Relaxed structures from a DFT study of O on Si's site at the quadruple Shockley stacking fault (4,4) on (0001) in SiC (P63mc); 4H polytype

They can include metastable forms, forms that only their symmetry keeps from distorting, and reference structures, such as a clean host or a free molecule. Many lattices were held, and may come from another functional. Learned potentials proposed many of the starting structures, and made any amorphous part.

A periodic cell with the fault and a point defect at one site (144 C, 1 O and 143 Si atoms), relaxed in r2SCAN:
288
Lattice="9.2277 -5.3276 0 0 10.6552 0 0 0 30.1986" pbc="T T T"
Si 9.225 -5.325 0.005
Si 4.611 -2.66 0.005
Si 7.687 -2.661 0.004
Si 3.073 0.003 0.005
Si 6.149 0.003 0.004
Si 9.224 0.003 0.004
Si 1.535 2.667 0.005
Si 4.611 2.667 0.005
Si 7.687 2.667 0.004
Si 3.073 5.331 0.005
Si 6.149 5.331 0.004
Si 1.535 7.995 0.005
C 4.615 -2.663 1.897
C 7.691 -2.663 1.897
C 0.001 0.001 1.898
C 3.077 0.001 1.897
C 6.152 0.001 1.897
C 1.539 2.665 1.897
C 4.615 2.665 1.898
C 7.69 2.665 1.897
C 0.001 5.329 1.897
C 3.077 5.329 1.897
C 6.153 5.329 1.897
C 1.539 7.993 1.897
Si 6.153 -3.551 2.523
Si 1.539 -0.887 2.524
Si 4.615 -0.887 2.523
Si 7.691 -0.887 2.523
Si 0.001 1.777 2.523
Si 3.077 1.777 2.524
Si 6.153 1.777 2.523
Si 1.539 4.44 2.523
Si 4.615 4.44 2.523
Si 7.691 4.44 2.523
Si 0.001 7.104 2.523
Si 3.077 7.104 2.523
C 6.157 -3.553 4.41
C 1.543 -0.889 4.41
C 4.619 -0.889 4.41
C 7.695 -0.89 4.41
C 0.005 1.775 4.41
C 3.081 1.775 4.41
C 6.157 1.774 4.41
C 1.543 4.438 4.41
C 4.619 4.438 4.41
C 7.695 4.438 4.41
C 0.005 7.102 4.41
C 3.081 7.102 4.41
Si 7.696 -4.442 5.043
Si 3.082 -1.778 5.043
Si 6.158 -1.778 5.043
Si 1.544 0.886 5.043
Si 4.62 0.886 5.043
Si 7.696 0.886 5.043
Si 0.006 3.55 5.043
Si 6.158 3.55 5.043
Si 3.082 3.55 5.043
Si 1.544 6.214 5.043
Si 4.62 6.214 5.043
Si 0.006 8.877 5.043
C 7.7 -4.444 6.936
C 3.086 -1.78 6.935
C 6.162 -1.78 6.936
C 1.548 0.884 6.936
C 4.623 0.884 6.935
C 7.7 0.883 6.936
C 0.011 3.547 6.936
C 3.087 3.548 6.936
C 6.162 3.548 6.936
C 1.548 6.211 6.936
C 4.625 6.212 6.936
C 0.01 8.874 6.936
Si 6.164 -3.556 7.563
Si 1.548 -0.892 7.562
Si 4.624 -0.892 7.561
Si 7.701 -0.893 7.563
Si 0.011 1.771 7.563
Si 3.086 1.772 7.562
Si 6.162 1.771 7.561
Si 1.549 4.435 7.563
Si 4.626 4.436 7.563
Si 7.701 4.435 7.563
Si 0.011 7.097 7.563
Si 3.087 7.099 7.561
C 1.552 -0.895 9.448
C 4.628 -0.895 9.447
C 0.015 1.769 9.45
C 3.09 1.77 9.449
C 6.166 1.768 9.447
C 3.091 7.097 9.447
C 6.169 -3.558 9.45
C 7.706 -0.897 9.45
C 1.554 4.432 9.45
C 4.631 4.435 9.451
C 7.706 4.432 9.45
C 0.015 7.094 9.451
Si 4.63 -2.671 10.074
Si 7.707 -2.672 10.081
Si 0.016 -0.006 10.079
Si 3.09 -0.007 10.075
Si 6.168 -0.008 10.074
Si 1.553 2.656 10.079
Si 4.63 2.657 10.076
Si 7.704 2.655 10.076
Si 0.016 5.317 10.082
Si 3.093 5.322 10.076
Si 6.171 5.322 10.082
Si 1.553 7.984 10.076
C 4.635 -2.673 11.96
C 7.711 -2.674 11.972
C 0.02 -0.008 11.968
C 3.094 -0.008 11.961
C 6.172 -0.011 11.959
C 1.557 2.653 11.968
C 4.632 2.656 11.962
C 7.706 2.652 11.962
C 0.02 5.311 11.974
C 3.096 5.322 11.961
C 6.178 5.321 11.973
C 1.555 7.982 11.962
Si 7.718 -4.446 12.609
Si 3.097 -1.786 12.584
Si 6.172 -1.786 12.591
Si 1.558 0.878 12.592
Si 4.635 0.877 12.584
Si 7.709 0.876 12.591
Si 0.021 3.533 12.609
Si 3.094 3.547 12.587
Si 6.171 3.542 12.592
Si 1.558 6.207 12.592
Si 4.636 6.208 12.591
Si 0.015 8.869 12.588
C 7.731 -4.445 14.511
C 3.105 -1.789 14.463
C 6.177 -1.788 14.477
C 1.573 0.87 14.494
C 4.641 0.872 14.463
C 7.713 0.872 14.476
C 0.027 3.522 14.511
C 3.093 3.549 14.467
C 6.171 3.541 14.479
C 1.559 6.207 14.479
C 4.641 6.207 14.476
C 0.012 8.869 14.468
Si 6.179 -3.561 15.112
Si 4.635 -0.898 15.099
Si 7.713 -0.904 15.112
Si 3.11 1.767 15.104
Si 6.172 1.762 15.105
Si 1.56 4.432 15.114
Si 4.631 4.43 15.107
Si 7.709 4.428 15.114
Si 0.019 7.096 15.108
Si 3.1 7.096 15.105
Si 1.564 9.745 15.103
Si 0.066 1.74 15.172
C 3.261 1.875 16.931
C 1.547 9.561 16.931
C 6.177 -3.554 17.004
C 4.636 -0.899 16.991
C 7.707 -0.906 17.004
C 6.18 1.763 16.996
C 1.551 4.441 17.007
C 4.634 4.448 17
C 7.697 4.43 17.007
C 0.005 7.085 17
C 3.103 7.088 16.996
C 0.042 1.753 17.144
Si 3.097 -1.779 17.615
Si 6.166 -1.782 17.624
Si 4.629 0.875 17.615
Si 7.703 0.875 17.625
Si 6.156 3.541 17.622
Si 3.087 3.561 17.627
Si 1.551 6.22 17.622
Si 4.633 6.214 17.625
Si -0.001 8.869 17.627
Si 0.021 3.572 17.658
Si 7.684 6.19 17.658
O 1.281 1.037 17.848
C 1.431 0.951 19.439
C 3.063 -1.766 19.496
C 6.142 -1.768 19.51
C 9.209 -1.743 19.53
C 4.6 0.896 19.496
C 7.676 0.897 19.512
C 3.066 3.564 19.511
C 6.138 3.556 19.511
C 9.214 3.557 19.511
C 1.53 6.228 19.511
C 4.601 6.226 19.512
C 7.653 6.218 19.53
Si 4.601 -2.651 20.133
Si 7.673 -2.652 20.143
Si 3.037 0.024 20.055
Si 6.136 0.008 20.133
Si 9.214 0.025 20.146
Si 1.514 2.709 20.129
Si 4.599 2.669 20.132
Si 7.674 2.67 20.137
Si 3.065 5.34 20.137
Si 6.125 5.33 20.146
Si 9.179 5.328 20.13
Si 1.528 8.003 20.132
C 9.213 -5.316 22.016
C 4.597 -2.652 22.019
C 7.674 -2.653 22.027
C 3.036 0.024 21.972
C 6.135 0.011 22.019
C 9.213 0.015 22.029
C 1.521 2.673 22.015
C 4.599 2.672 22.02
C 7.676 2.673 22.024
C 3.062 5.337 22.024
C 6.133 5.335 22.029
C 1.525 8.002 22.02
Si 9.212 -3.541 22.647
Si 1.521 -0.876 22.636
Si 4.587 -0.871 22.625
Si 3.058 1.786 22.636
Si 6.137 1.785 22.648
Si 7.673 4.448 22.649
Si 1.523 4.452 22.649
Si 3.062 7.113 22.648
Si 6.135 -3.541 22.65
Si 7.673 -0.876 22.65
Si 9.215 1.789 22.652
Si 4.598 4.446 22.652
C 6.138 -3.543 24.535
C 9.216 -3.543 24.533
C 1.527 -0.878 24.526
C 4.594 -0.875 24.52
C 7.676 -0.879 24.535
C 3.063 1.783 24.526
C 6.14 1.784 24.535
C 9.217 1.785 24.537
C 1.526 4.447 24.535
C 4.601 4.446 24.537
C 7.679 4.449 24.535
C 3.064 7.112 24.535
Si 7.678 -4.431 25.166
Si 3.063 -1.767 25.162
Si 6.136 -1.765 25.16
Si 9.215 -1.768 25.166
Si 1.527 0.895 25.163
Si 4.601 0.897 25.162
Si 7.678 0.897 25.167
Si 3.064 3.557 25.165
Si 6.141 3.559 25.167
Si 9.218 3.561 25.165
Si 1.527 6.223 25.167
Si 4.602 6.223 25.167
C 7.682 -4.433 27.059
C 3.068 -1.77 27.056
C 6.141 -1.769 27.055
C 9.219 -1.77 27.059
C 1.53 0.894 27.057
C 4.606 0.894 27.056
C 7.682 0.894 27.059
C 3.068 3.556 27.058
C 6.145 3.558 27.059
C 9.221 3.558 27.058
C 1.531 6.221 27.059
C 4.606 6.221 27.059
Si 6.144 -3.546 27.683
Si 9.221 -3.547 27.684
Si 1.531 -0.882 27.684
Si 4.606 -0.882 27.683
Si 7.682 -0.882 27.683
Si 3.069 1.781 27.684
Si 6.144 1.781 27.684
Si 9.221 1.782 27.684
Si 1.531 4.444 27.684
Si 4.607 4.445 27.684
Si 7.683 4.446 27.684
Si 3.069 7.109 27.684
C 6.148 -3.548 29.57
C 9.224 -3.548 29.57
C 1.535 -0.884 29.57
C 4.61 -0.884 29.57
C 7.686 -0.885 29.57
C 3.072 1.779 29.57
C 6.148 1.779 29.57
C 9.224 1.78 29.571
C 1.534 4.443 29.57
C 4.61 4.443 29.571
C 7.686 4.443 29.57
C 3.072 7.107 29.57

A periodic cell with the fault and a point defect at one site (144 C, 1 O and 143 Si atoms), relaxed in r2SCAN:
288
Lattice="9.2277 -5.3276 0 0 10.6552 0 0 0 30.1986" pbc="T T T"
Si 7.691 -2.672 0.006
Si 3.076 -0.008 0.006
Si 6.153 -0.008 0.006
Si 1.539 2.656 0.007
Si 4.614 2.656 0.006
Si 7.691 2.656 0.006
Si 0.001 5.32 0.006
Si 3.076 5.32 0.006
Si 6.152 5.32 0.006
Si 1.539 7.984 0.006
Si 4.614 7.983 0.006
Si 0.001 10.648 0.006
C 7.69 -2.667 1.899
C 3.076 -0.003 1.899
C 6.152 -0.003 1.899
C 1.539 2.661 1.899
C 4.614 2.661 1.899
C 7.69 2.661 1.899
C 0.001 5.324 1.899
C 3.076 5.325 1.899
C 6.152 5.324 1.899
C 1.538 7.988 1.899
C 4.614 7.988 1.899
C 0.001 10.652 1.899
Si 4.614 -0.89 2.525
Si 7.69 -0.89 2.525
Si 0.001 1.773 2.525
Si 3.077 1.773 2.525
Si 6.152 1.773 2.525
Si 1.539 4.437 2.525
Si 4.614 4.437 2.525
Si 7.69 4.437 2.525
Si 0.001 7.101 2.525
Si 3.076 7.101 2.525
Si 6.152 7.101 2.525
Si 1.539 9.765 2.525
C 6.152 -3.55 4.412
C 1.539 -0.886 4.412
C 4.614 -0.886 4.412
C 7.69 -0.886 4.412
C 0 1.778 4.412
C 3.076 1.777 4.412
C 6.153 1.778 4.412
C 1.539 4.442 4.412
C 4.614 4.442 4.412
C 7.69 4.442 4.412
C 0.001 7.106 4.412
C 3.076 7.106 4.412
Si 7.69 -4.437 5.045
Si 3.076 -1.773 5.045
Si 6.152 -1.773 5.045
Si 1.538 0.89 5.045
Si 4.615 0.891 5.045
Si 7.691 0.891 5.045
Si 0.001 3.554 5.044
Si 3.076 3.554 5.044
Si 6.152 3.554 5.045
Si 1.538 6.219 5.045
Si 4.614 6.219 5.045
Si 0.001 8.882 5.045
C 7.689 -4.432 6.938
C 3.076 -1.768 6.937
C 6.152 -1.768 6.937
C 1.539 0.895 6.937
C 4.615 0.895 6.938
C 7.691 0.896 6.937
C 0.001 3.558 6.936
C 3.076 3.559 6.936
C 6.153 3.559 6.937
C 1.539 6.223 6.938
C 4.614 6.223 6.937
C 0 8.887 6.937
Si 6.151 -3.543 7.564
Si 1.538 -0.88 7.564
Si 4.614 -0.88 7.564
Si 7.691 -0.88 7.562
Si 0 1.783 7.563
Si 3.077 1.784 7.563
Si 6.154 1.785 7.565
Si 1.538 4.447 7.562
Si 4.614 4.448 7.562
Si 7.69 4.448 7.564
Si 0.001 7.112 7.564
Si 3.076 7.113 7.564
C 7.691 -0.876 9.448
C 1.538 4.452 9.449
C 4.613 4.452 9.448
C 6.149 -3.538 9.452
C 1.538 -0.875 9.452
C 4.614 -0.874 9.452
C 0 1.788 9.45
C 3.077 1.788 9.45
C 6.155 1.79 9.453
C 7.69 4.453 9.452
C 0.001 7.118 9.452
C 3.075 7.118 9.452
Si 7.689 -2.651 10.078
Si 4.611 -2.648 10.083
Si 0.001 0.013 10.08
Si 3.076 0.013 10.08
Si 6.154 0.013 10.078
Si 1.538 2.676 10.076
Si 4.615 2.677 10.078
Si 7.693 2.68 10.083
Si 0.001 5.342 10.076
Si 3.076 5.342 10.076
Si 6.15 5.341 10.077
Si 1.538 8.007 10.083
C 4.608 -2.642 11.975
C 7.689 -2.648 11.964
C 0.001 0.017 11.97
C 3.075 0.017 11.969
C 6.156 0.016 11.963
C 1.538 2.679 11.963
C 4.615 2.679 11.964
C 7.696 2.685 11.975
C 0.001 5.346 11.961
C 3.075 5.346 11.961
C 6.148 5.344 11.963
C 1.538 8.011 11.973
Si 7.687 -4.425 12.589
Si 3.069 -1.752 12.61
Si 6.153 -1.759 12.594
Si 1.538 0.906 12.594
Si 4.618 0.902 12.589
Si 7.693 0.906 12.593
Si 0.001 3.571 12.585
Si 3.076 3.571 12.585
Si 6.152 3.569 12.594
Si 1.538 6.234 12.592
Si 4.611 6.234 12.593
Si 0.008 8.903 12.61
C 7.686 -4.428 14.469
C 6.154 -1.758 14.481
C 3.062 -1.742 14.512
C 1.538 0.923 14.496
C 4.619 0.899 14.469
C 7.694 0.911 14.478
C 0.002 3.58 14.464
C 3.074 3.58 14.464
C 6.151 3.57 14.481
C 1.538 6.239 14.479
C 4.61 6.239 14.478
C 0.015 8.913 14.512
Si 6.153 -3.536 15.109
Si 9.22 -3.522 15.105
Si 4.617 -0.87 15.115
Si 7.694 -0.868 15.106
Si 3.084 1.806 15.105
Si 6.151 1.792 15.109
Si 1.538 4.459 15.101
Si 4.611 4.46 15.106
Si 7.688 4.458 15.115
Si 0.004 7.127 15.114
Si 3.072 7.127 15.114
Si 1.538 -0.818 15.174
C 9.052 -3.445 16.932
C 3.253 1.883 16.932
C 6.136 -3.543 17.002
C 4.621 -0.881 17.009
C 7.689 -0.861 16.998
C 6.168 1.785 17.001
C 7.684 4.446 17.009
C 1.538 4.46 16.993
C 4.615 4.466 16.997
C 0.009 7.123 17.006
C 3.068 7.123 17.005
C 1.539 -0.845 17.145
Si 6.161 -1.771 17.624
Si 4.626 0.889 17.628
Si 7.696 0.901 17.627
Si 0.006 3.567 17.617
Si 3.07 3.567 17.617
Si 6.143 3.557 17.624
Si 1.538 6.226 17.626
Si 4.608 6.229 17.627
Si 7.679 6.216 17.628
Si 3.103 -1.772 17.66
Si 9.202 3.556 17.66
O 1.539 0.586 17.852
C 1.539 0.759 19.44
C 6.157 -1.794 19.513
C 4.618 0.869 19.513
C 7.691 0.867 19.514
C 0.002 3.531 19.498
C 3.075 3.531 19.498
C 6.148 3.533 19.513
C 9.211 3.514 19.531
C 1.538 6.199 19.512
C 4.613 6.195 19.514
C 7.686 6.197 19.513
C 3.094 8.842 19.531
Si 7.694 -2.683 20.134
Si 3.102 -0.047 20.131
Si 6.156 -0.021 20.139
Si 1.538 2.614 20.056
Si 4.611 2.644 20.133
Si 7.677 2.634 20.148
Si 0.003 5.305 20.135
Si 3.074 5.305 20.135
Si 6.149 5.307 20.138
Si 9.202 5.28 20.131
Si 1.538 7.967 20.145
Si 4.628 7.962 20.148
C 7.692 -2.684 22.022
C 3.075 -0.023 22.017
C 6.152 -0.021 22.026
C 1.538 2.613 21.973
C 4.613 2.643 22.021
C 7.686 2.639 22.031
C 0.001 5.303 22.02
C 3.076 5.303 22.02
C 6.152 5.307 22.026
C 1.539 7.968 22.028
C 4.619 7.967 22.031
C 0.002 10.632 22.017
Si 7.69 -0.91 22.65
Si 0.001 1.751 22.638
Si 3.076 1.751 22.638
Si 1.538 4.404 22.627
Si 4.614 4.418 22.65
Si 1.538 9.744 22.648
Si 4.616 -0.911 22.651
Si 6.149 1.754 22.654
Si 7.688 4.416 22.651
Si 0 7.079 22.652
Si 3.077 7.079 22.652
Si 6.156 7.082 22.654
C 4.613 -0.906 24.536
C 7.69 -0.907 24.536
C 0.003 1.757 24.528
C 3.075 1.757 24.528
C 6.15 1.757 24.539
C 1.538 4.412 24.521
C 4.615 4.421 24.536
C 7.692 4.421 24.536
C 0 7.083 24.537
C 3.077 7.083 24.537
C 6.154 7.085 24.539
C 1.538 9.749 24.534
Si 6.152 -1.793 25.169
Si 1.539 0.87 25.165
Si 4.612 0.871 25.167
Si 7.689 0.869 25.169
Si 0.001 3.532 25.164
Si 3.076 3.532 25.164
Si 6.152 3.534 25.169
Si 1.538 6.192 25.162
Si 4.615 6.197 25.169
Si 7.693 6.198 25.167
Si 0.001 8.86 25.168
Si 3.076 8.86 25.168
C 6.152 -1.789 27.061
C 1.539 0.874 27.058
C 4.613 0.875 27.06
C 7.69 0.874 27.061
C 0.001 3.537 27.058
C 3.076 3.538 27.058
C 6.153 3.539 27.061
C 1.539 6.199 27.056
C 4.615 6.202 27.061
C 7.692 6.202 27.06
C 0.001 8.865 27.06
C 3.076 8.865 27.06
Si 4.614 -0.901 27.686
Si 7.691 -0.901 27.685
Si 0.001 1.763 27.685
Si 3.076 1.763 27.685
Si 6.152 1.763 27.686
Si 1.539 4.425 27.685
Si 4.614 4.426 27.685
Si 7.691 4.427 27.686
Si 0.001 7.089 27.684
Si 3.076 7.089 27.685
Si 6.153 7.091 27.686
Si 1.539 9.754 27.685
C 4.614 -0.896 29.572
C 7.691 -0.897 29.572
C 0.001 1.768 29.572
C 3.076 1.767 29.572
C 6.152 1.767 29.572
C 1.539 4.431 29.571
C 4.614 4.431 29.572
C 7.691 4.431 29.572
C 0.001 7.095 29.571
C 3.076 7.095 29.571
C 6.153 7.095 29.572
C 1.539 9.759 29.572

A periodic cell with the fault and a point defect at one site (144 C, 1 O and 143 Si atoms), relaxed in r2SCAN:
288
Lattice="9.2277 -5.3276 0 0 10.6552 0 0 0 30.1986" pbc="T T T"
Si 4.615 -2.665 0.008
Si 7.691 -2.665 0.008
Si 0.001 -0.001 0.008
Si 3.077 -0.001 0.008
Si 6.153 -0.001 0.008
Si 1.539 2.663 0.008
Si 4.615 2.663 0.008
Si 7.691 2.663 0.008
Si 0.001 5.327 0.008
Si 3.077 5.327 0.008
Si 6.153 5.327 0.008
Si 1.539 7.99 0.008
C 4.615 -2.665 1.9
C 7.691 -2.665 1.9
C 0.002 -0.001 1.9
C 3.077 -0.001 1.9
C 6.153 -0.001 1.9
C 1.54 2.663 1.9
C 4.615 2.663 1.9
C 7.691 2.663 1.9
C 0.002 5.326 1.9
C 3.078 5.327 1.9
C 6.153 5.326 1.9
C 1.54 7.99 1.9
Si 6.153 -3.553 2.524
Si 1.54 -0.889 2.524
Si 4.615 -0.889 2.524
Si 7.691 -0.889 2.524
Si 0.002 1.775 2.524
Si 3.078 1.775 2.524
Si 6.153 1.775 2.524
Si 1.54 4.439 2.524
Si 4.615 4.439 2.524
Si 7.691 4.438 2.524
Si 0.002 7.102 2.524
Si 3.078 7.102 2.524
C 6.153 -3.553 4.41
C 1.54 -0.889 4.41
C 4.616 -0.889 4.41
C 7.691 -0.889 4.41
C 0.002 1.775 4.41
C 3.078 1.774 4.41
C 6.154 1.774 4.41
C 1.54 4.438 4.41
C 4.615 4.438 4.41
C 7.691 4.438 4.41
C 0.002 7.102 4.41
C 3.077 7.102 4.41
Si 7.691 -4.441 5.041
Si 3.078 -1.778 5.042
Si 6.154 -1.777 5.041
Si 1.54 0.886 5.041
Si 4.616 0.886 5.042
Si 7.692 0.887 5.042
Si 0.002 3.55 5.041
Si 3.078 3.55 5.041
Si 6.153 3.55 5.042
Si 1.54 6.214 5.042
Si 4.615 6.214 5.042
Si 0.002 8.878 5.041
C 7.691 -4.442 6.933
C 3.078 -1.778 6.934
C 6.154 -1.778 6.933
C 1.54 0.886 6.933
C 4.616 0.886 6.934
C 7.692 0.887 6.934
C 6.153 3.55 6.934
C 0.002 3.55 6.933
C 3.077 3.55 6.933
C 1.54 6.214 6.934
C 4.615 6.213 6.934
C 0.002 8.878 6.933
Si 6.154 -3.554 7.558
Si 1.54 -0.89 7.558
Si 4.616 -0.89 7.559
Si 7.692 -0.89 7.558
Si 0.002 1.774 7.557
Si 3.078 1.774 7.558
Si 6.154 1.774 7.559
Si 1.54 4.439 7.558
Si 4.615 4.437 7.558
Si 7.691 4.438 7.558
Si 0.002 7.102 7.558
Si 3.078 7.101 7.559
C 1.54 -0.89 9.444
C 4.617 -0.891 9.446
C 7.693 -0.89 9.444
C 0.002 1.774 9.442
C 3.078 1.774 9.444
C 6.155 1.774 9.447
C 1.54 4.439 9.444
C 4.614 4.437 9.445
C 7.691 4.437 9.444
C 0.002 7.103 9.445
C 3.078 7.101 9.447
C 6.154 7.101 9.444
Si 7.692 -2.666 10.07
Si 3.078 -0.002 10.07
Si 6.156 -0.003 10.072
Si 1.54 2.663 10.068
Si 4.616 2.661 10.073
Si 7.692 2.663 10.073
Si 0.002 5.328 10.07
Si 3.077 5.325 10.073
Si 6.152 5.325 10.07
Si 1.54 7.99 10.072
Si 4.617 7.988 10.072
Si 0.001 10.653 10.068
C 7.693 -2.667 11.955
C 3.077 -0.002 11.957
C 6.157 -0.003 11.96
C 1.539 2.663 11.952
C 4.616 2.661 11.961
C 7.693 2.664 11.963
C 0.002 5.329 11.956
C 3.077 5.323 11.963
C 6.15 5.324 11.956
C 1.541 7.99 11.961
C 4.619 7.987 11.96
C 0 10.653 11.952
Si 3.082 -1.779 12.581
Si 6.158 -1.78 12.587
Si 1.535 0.889 12.571
Si 4.619 0.883 12.581
Si 7.694 0.888 12.588
Si 3.075 3.545 12.586
Si 0.002 3.553 12.58
Si 6.153 3.551 12.587
Si 1.539 6.214 12.587
Si 4.615 6.211 12.589
Si 7.689 6.212 12.58
Si 0.005 8.882 12.586
C 3.085 -1.777 14.467
C 6.162 -1.782 14.474
C 1.526 0.894 14.457
C 4.618 0.879 14.467
C 7.695 0.892 14.477
C 3.073 3.538 14.48
C 0.003 3.557 14.458
C 6.153 3.55 14.475
C 1.539 6.214 14.475
C 4.612 6.207 14.478
C 7.685 6.209 14.458
C 0.01 8.888 14.48
Si 9.213 -3.544 15.104
Si 1.556 -0.865 15.08
Si 4.627 -0.896 15.1
Si 7.699 -0.887 15.107
Si 3.064 1.748 15.08
Si 6.152 1.775 15.102
Si 1.533 4.434 15.104
Si 4.608 4.427 15.106
Si 7.692 4.445 15.104
Si 0.007 7.114 15.106
Si 3.076 7.103 15.102
Si 6.154 7.094 15.107
C 9.049 -3.449 16.931
C 4.644 -0.906 16.995
C 7.692 -0.858 17.001
C 1.639 -0.787 16.984
C 3.039 1.637 16.984
C 6.141 1.78 16.996
C 1.528 4.439 16.998
C 4.577 4.392 17.001
C 7.685 4.448 16.998
C 3.066 7.11 16.996
C 6.126 7.085 17.001
C 0.022 7.158 17.001
O 1.819 0.725 17.475
Si 3.117 -1.773 17.631
Si 6.17 -1.787 17.623
Si 9.222 -1.772 17.631
Si 4.631 0.85 17.631
Si 7.696 0.918 17.625
Si 3.016 3.487 17.632
Si 6.144 3.549 17.625
Si 1.536 6.223 17.625
Si 4.59 6.193 17.625
Si 7.683 6.217 17.631
Si 0.025 8.962 17.632
C 3.084 -1.777 19.512
C 6.157 -1.78 19.511
C 9.223 -1.768 19.517
C 4.619 0.88 19.512
C 7.692 0.897 19.511
C 3.066 3.539 19.511
C 6.148 3.551 19.511
C 1.536 6.218 19.511
C 4.607 6.208 19.511
C 7.68 6.214 19.517
C 0.005 8.893 19.511
C 1.541 0.886 19.719
Si 7.692 -2.666 20.143
Si 3.09 -0.009 20.148
Si 6.159 -0.003 20.138
Si 9.226 0.005 20.141
Si 1.527 2.676 20.143
Si 4.611 2.657 20.137
Si 7.69 2.67 20.135
Si 3.07 5.323 20.136
Si 6.146 5.326 20.141
Si 9.211 5.33 20.143
Si 1.541 7.996 20.137
Si 4.619 7.986 20.138
C 7.691 -2.665 22.03
C 3.086 -0.006 22.042
C 6.156 -0.002 22.026
C 1.535 2.669 22.041
C 4.613 2.661 22.024
C 7.69 2.666 22.024
C 0 5.331 22.028
C 3.074 5.325 22.024
C 6.148 5.325 22.028
C 9.221 5.326 22.041
C 1.539 7.993 22.024
C 4.617 7.988 22.026
Si 9.227 -3.552 22.659
Si 1.539 -0.887 22.655
Si 4.621 -0.893 22.659
Si 7.692 -0.889 22.655
Si 3.076 1.774 22.655
Si 6.153 1.775 22.651
Si 1.536 4.445 22.659
Si 4.611 4.437 22.653
Si 7.684 4.438 22.659
Si 0 7.106 22.652
Si 3.077 7.103 22.651
Si 6.153 7.101 22.655
C 1.539 -0.889 24.542
C 4.618 -0.891 24.544
C 7.691 -0.889 24.541
C 0 1.776 24.545
C 3.077 1.775 24.542
C 6.153 1.775 24.538
C 1.538 4.441 24.544
C 4.613 4.438 24.54
C 7.688 4.438 24.544
C 0.001 7.105 24.54
C 3.077 7.103 24.538
C 6.153 7.102 24.541
Si 3.078 -1.777 25.172
Si 6.155 -1.778 25.174
Si 1.539 0.887 25.173
Si 4.615 0.887 25.172
Si 7.691 0.888 25.171
Si 6.151 3.55 25.173
Si 0.001 3.552 25.174
Si 3.076 3.551 25.173
Si 1.538 6.217 25.173
Si 4.614 6.214 25.171
Si 7.69 6.214 25.174
Si 0 8.879 25.173
C 7.69 -4.441 27.066
C 3.077 -1.777 27.064
C 6.154 -1.777 27.066
C 1.539 0.887 27.065
C 4.615 0.887 27.064
C 7.691 0.887 27.064
C 0.001 3.551 27.066
C 3.077 3.551 27.065
C 6.152 3.55 27.065
C 1.539 6.216 27.065
C 4.615 6.214 27.064
C 0.001 8.879 27.065
Si 6.153 -3.553 27.689
Si 1.539 -0.889 27.689
Si 4.615 -0.889 27.689
Si 7.691 -0.888 27.689
Si 0.001 1.775 27.689
Si 3.077 1.775 27.689
Si 6.153 1.775 27.689
Si 1.539 4.439 27.689
Si 4.614 4.439 27.689
Si 7.69 4.439 27.689
Si 0.001 7.103 27.689
Si 3.077 7.103 27.689
C 6.153 -3.553 29.575
C 1.539 -0.889 29.575
C 4.615 -0.889 29.575
C 7.691 -0.889 29.575
C 0.001 1.775 29.575
C 3.077 1.775 29.575
C 6.153 1.775 29.575
C 1.539 4.439 29.575
C 4.615 4.439 29.575
C 7.691 4.438 29.575
C 0.001 7.103 29.575
C 3.077 7.103 29.575
